First-principles data

HSE06 ΔSCF on r2SCAN geometries predicts that an O atom (neighbours Ga at 1.82 Å (which has 4 O), Zn at 1.97 Å (3 O), In at 2.09 Å (5 O); 2.41 Å from the defect) at an O vacancy (charge 0; the missing O was bonded to 1 In, 1 Ga and 1 Zn; nearest metals Zn at 1.7 Å, Ga at 1.7 Å, In at 2.5 Å, Ga at 2.6 Å and In at 2.9 Å) in InGaZnO4 in the amorphous phase (remark: not checked against measurements; a learned potential made the glass; includes a lasting rearrangement of the glass) has an O 1s BE shift vs. mean O BE of the defect-free film of 0.02 eV.